Zn_Ru at the Σ3 (111)[11̄0] STGB in CsCl-type RuAl, substituting for Ru 1.2 Å from the boundary plane, one solute atom per 0.62 nm² / r2SCAN (remark: not checked against measurements) / energy change on moving the solute from a substitutional site in bulk RuAl to the segregation site: -0.08 eV
Ta-for-Ru substitution at the coincidence-site-lattice interface of RuAl(110) with O-terminated α-quartz SiO₂(0001), one solute atom per 1.26 nm², matched at 10:6 surface cells, rotated by 0°, SiO2 strained by 1.1% and -1% / PBEsol (remark: not checked against measurements; an idealized interface, with no sites tried inside the SiO2; the partner has distorted; the interface was relaxed in a higher electronic state) / segregation energy at the most stable site, relative to a substitutional site in bulk RuAl (negative = favorable segregation): -2.43 eV